RPBE//rev-vdW-DF2 predicts that the reaction HCHO* → HCO* + H* on Ru(0001) precovered with 1.3 dmpd per nm² (1.59 nm² cell, dmpd: 2,4-dimethylpentadienyl) (remark: an adsorbed state may be short-lived) has a reverse activation energy relative to the separately adsorbed products of 0.68 eV.